Computed values

gas-phase reaction Ru(EtCp)2 → Ru(cyclo[C(CH2)CHCHCHCH])(EtCp) + CH3 by ωB97M-V//PBE0-D3(BJ) (remark: not checked against measurements) => reaction enthalpy at 298 K 342.2 kJ/mol